Task: estimate the r2SCAN+rVV10 result for the reaction Hf(NMe2)4 → C8H23HfN4* + H* (by C-H scission; Hf(NMe2)4 = tetrakis(dimethylamido)hafnium) at a full inhibitor layer of pyridine (bound by pyridine → C5H4N* + ½ H2; 4.2 per nm²), less one molecule per cell, on Pt(111) (clean surface) (1.67 nm² surface unit cell).
Answer: Bader charge of the reacting Pt atom at the transition state 0.00 e, Bader charge of the reacting C atom at the transition state 0.43 e and Bader charge of the reacting H atom at the transition state 0.03 e